TS2 for Sc–N cleavage in Sc(OH)F(H2O)-NHSc(OH)2(H2O) (ScN cluster model) by HF + H3O⁺ in water, 3 further explicit waters, etchant at 1 mol/L, its parts already together, a path on which the metal first binds the new group; at this point: Sc-N breaks and H transfer | ωB97M-V/SMD//B3LYP-D4 | Wiberg bond index of the Sc–N bond to the leaving group: 0.15 | IAO charge on the central Sc atom: 1.47 e | q_IAO(leaving N): -0.96 e